DFT results

We ran PBEsol on a Sc₃CoC₄(100) slab [#71] (6.8 Å thin film) and found that its surface energy γ is 2.4 J/m^2. When Pb₃HfZrTiO₉ [#156] is calculated with PBE0, the calculated energy gap is 4.8 eV.